Calculations on WMoO₄ in R3m with LDA yield a ΔE_f of -2.3 eV/atom.
With r²SCAN+SOC, we obtain for SrZnSb in C2/m a ΔE_f of -0.8 eV/atom.